With rev-vdW-DF2//r2SCAN+rVV10, we obtain for initially unpassivated niobium (110) surface with sulfur adsorbed to an areal density of 13.0 atoms/nm² (in-plane supercell area: 0.92 nm2) (remark: a rebuilt layer, which a real surface needn't reach; r2SCAN+rVV10 missed its lab check on level shifts) a vacuum level relative to the Fermi level of 4.29 eV and a work function change relative to the unmodified surface of -0.42 eV.